Computed values

Compound & Space group & Case & Functional & Remark & Result \\
\hline
polar orthorhombic (Pca21) Hf0.5Zr0.5O2 with Er on 6.25% of the cation sites and compensating vacancies on 1.56% of the O sites & - & (111) film at -2% biaxial strain, one quasi-random Hf15Zr15Er2O63 cell, single domain, axis 1 the long one and 3 along the polarization as counted from fluorite & LDA & not checked against measurements & elastic constant C$_{44}$ 86 GPa; elastic constant C$_{55}$ 90 GPa; elastic constant C$_{66}$ 128 GPa \\
2×1-reconstructed (100) face of silicon with one hydrogen atom chemisorbed on every dimer atom & - & band of the bend of CH bonded to two C and Ru (mixed with the C-C stretch of CH bonded to two C and Ru; the 3rd highest in wavenumber of 6 such; 2 modes per cell) at the reacting site after the step Si-H* + RuCp2 → Si-Ru(C5H5)* + CpH, 1.2 nm² cell & GGA-PBEsol & the product may have lower forms & harmonic band position averaged over modes with intensities as weights 1031 cm^-1 \\
α-cristobalite SiO2(101) with 4.9 single silanols per nm² & - & RuO4 adsorbed, 1.63 nm² cell, gas at 10 Pa & transition-state theory on r²SCAN+rVV10 & not checked against measurements & log10 of the equilibrium fractional coverage of the molecular (non-dissociated) precursor state at 250 °C, ignoring its reactions -7.6 \\
gaseous ZnH2 & - & name: zinc dihydride & ωB97M-V//ωB97X-D3(BJ) & - & H 1s character of the vertically ionized orbital 96 %; contribution from outside the free atoms' occupied shells to the orbital emptied by vertical ionisation 4 %; RMS radius of the orbital vacated by vertical ionization 1.7 Å \\
sandwich of non-crystalline SiO$_{2}$ between tungsten (110) slabs enriched in oxygen by 1.8 atoms per nm² & - & O atom (bonded to 2 Si at 1.64 to 1.72 Å and 1 W at 2.46 Å; 2.5 Å into the amorphous SiO2 from the electrode's outer plane) in a stack & PBEsol ΔSCF on r²SCAN geometries & atoms' shifts narrowly missed their lab check; one small model of the interface; the stack has a lower, rebuilt form; the oxide's binding energies are probably too high & O 1s BE (vs. E$_{F}$, calibrated to one measured line) 532.03 eV \\
SiHBr$_{2}$ on the (110) surface of molybdenum & - & - & rev-vdW-DF2 & some starts fell apart, so it may be short-lived & shortest Br-Mo distance (adsorbate Br, surface Mo) 2.96 Å; shortest Si-Mo distance (adsorbate Si, surface Mo) 2.44 Å; shortest H-Mo distance (adsorbate H, surface Mo) 1.93 Å; Br-Si bond length of the adsorbed species 2.32 Å; Si-H bond length of the adsorbed species 1.66 Å \\
3C-SiC crystal (F-43m) with 1.8×10²¹ gallium atoms per cubic centimeter incorporated on 3.7% of its carbon sites & - & periodic array of neutral dopants, at the undoped r2SCAN lattice, no spin-orbit coupling & LAK on r²SCAN geometries & not checked against measurements; the valence band edge is ill-defined & computed mean energy of the second-lowest minority-spin impurity band in the gap (above the valence band edge) 1.43 eV; computed bottom of the second-lowest minority-spin impurity band in the gap (above the valence band edge) 1.08 eV; computed top of the second-lowest minority-spin impurity band in the gap (above the valence band edge) 1.81 eV; filling of the second-lowest minority-spin impurity band in the gap 54 %; share on Ga of the second-lowest minority-spin impurity band in the gap 31 %; fraction of the second-lowest minority-spin in-gap impurity band localized on the neighbors of Ga 26 % \\
β-Ga2O3 & C2/m & La on Ga's site, octahedral Ga site, neutral, 1e20 defects/cm³, averaged over directions & PBEsol (partly with r²SCAN force constants) + T-matrix and Boltzmann transport & the same calculation in r2SCAN missed its lab check & 300 K lattice thermal conductivity with phonon MFPs boundary-limited to 20 nm 4.85 W m⁻¹ K⁻¹; 300 K lattice thermal conductivity with phonon MFPs boundary-limited to 100 nm 7.04 W m⁻¹ K⁻¹; 300 K lattice thermal conductivity with phonon MFPs boundary-limited to 1000 nm 9.60 W m⁻¹ K⁻¹ \\